DFT results

Q: What does DFT (PBE) give for TiGeSi(001) (space group C2/c, monoclinic) (4.4 Å film)?
A: The surface energy is 1.5 J/m².

Q: What does DFT (PBEsol) give for TaWSi4 (space group Cmmm)?
A: The energy of formation is -0.5 eV per atom.

Q: What does DFT (PBEsol) give for a film, in (110) orientation, of ordered Ga0.5Al0.5N (about 8 Å thick ({100} on the underlying cubic axes))?
A: The calculated band gap is 1.0 eV.

Task: estimate the DFT (PBEsol) result for a film, in (110) orientation, of IrAl (about 11 Å thick).
Answer: work function 5.1 eV

When Ag (Fm-3m) is measured, the mean surface energy is 1.14 J/m² (crystal-vapour).
Q: What does rev-vdW-DF2 give for the (111) surface of Ag (space group Fm-3m) (14.0 Å film) (remark: doubtful: it includes the strain energy of another functional's geometry)?
A: The surface energy is 1.0 J/m².

Q: What does PET-MAD-S 1.6 (machine-learned potential) give for ordered Hf0.5Ti0.5 (space group C2/m, monoclinic)?
A: The volume is 20 Å³ per atom.

Q: What does DFT (PBEsol) give for the neutral V_O defect (site 3 of 3) in a sheet of HfZrO3Te (24-atom cell) (remark: doubtful)?
A: The ionization potential is 4.5 eV.

Q: What does MACE-MPA-0 (machine-learned potential) give for the neutral Ti_Ta defect in Ta3TiC4 (space group Pm-3m, cubic) (32-atom cell, from the pure elements)?
A: The defect formation energy is -0.7 eV.

Q: What does r2SCAN+D3(BJ) give for Hf2TiS6 (space group P-1, triclinic)?
A: The volume is 21 Å³ per atom.

Task: estimate the r2SCAN meta-GGA result for Ir (iridium).
Answer: density of states within about 0.4 eV of the Fermi level 0.923 states/eV per atom

Task: estimate the DFT-LDA result for MgSnSTe(11-20) (space group R3m, rhombohedral) (6.1 Å film).
Answer: electron affinity 3.7 eV

Q: What does DFT (PBEsol) give for Hg3Mg3Se4S2 (space group Cm)?
A: The density is 5.544 g/cm³, the mean distance to the nearest neighbour is 2.523 Å, the lattice constant a is 7.318 Å, the lattice constant b is 12.68 Å, the lattice constant c is 6.807 Å and the β of the conventional cell is 90.01 °.

Task: estimate the DFT (PBEsol) result for the As_Si defect (site 3 of 4) in ordered TiSi0.875Ge0.125 (space group C2/m, monoclinic) (1 in 14).
Answer: density of states within about 0.4 eV of the Fermi level 0.599 states/eV per atom

Q: What does PET-OMAD-S (machine-learned potential) give for the (110) surface of CsCl-type LaHg (space group Pm-3m) (8.3 Å film)?
A: The surface energy is 0.7 J/m².

Q: What does r2SCAN meta-GGA give for N substituting for O (next to 1 Si) in sillimanite (Al2SiO5) (space group Pnma) (1 in 20)?
A: The substitution energy is 5.2 eV.

Task: estimate the DFT-LDA result for Li2ScTa (space group Pmm2, orthorhombic).
Answer: lattice constant a 2.714 Å, lattice constant b 5.241 Å and lattice constant c 5.006 Å

Task: estimate the r2SCAN+rVV10 result for the (001) facet of niningerite (magnesium sulphide) (10.4 Å film) (remark: doubtful: it includes the strain energy of another functional's geometry).
Answer: surface energy 0.6 J/m²

Q: What does DFT-LDA give for vanadium on the Hf site (site 1 of 2) in ordered Hf0.75Zr0.25O2 (space group Pmm2, orthorhombic) (1 in 6) (remark: doubtful)?
A: The net spin moment of the cell is 1 μB.

Task: estimate the DFT (PBE) result for the neutral V_As defect in LiGaAsI (space group R3m, rhombohedral) (28-atom cell).
Answer: mean outward shift of the defect site's first shell of neighbours 0.017 Å and largest shift of a host atom 0.690 Å

In experiments on CaF2 (Fm-3m), the ionisation energy is 11.96 eV (printed as work function, counted from valence band top).
Q: What does DFT-LDA give for orthorhombic calcium fluoride(001) (3.5 Å film)?
A: The ionization potential is 9.4 eV.

Q: What does PET-OMAD-S (machine-learned potential) give for theta-Al2Cu(101) (space group I4/mcm, tetragonal) (3.8 Å film)?
A: The surface energy is 1.3 J/m².

Task: estimate the MACE-MPA-0 (machine-learned potential) result for ZrHf2TiN4 (space group Cm, monoclinic).
Answer: energy of formation -1.8 eV per atom

Task: estimate the WC result for rock-salt zirconium mononitride(110) (11.4 Å film).
Answer: density of states within about 0.2 eV of the Fermi level 0.415 states/eV per atom

Task: estimate the RPBE result for Au6SbAsS6 (space group R3, rhombohedral).
Answer: hole mass (harmonic mean over directions) 0.704 m_e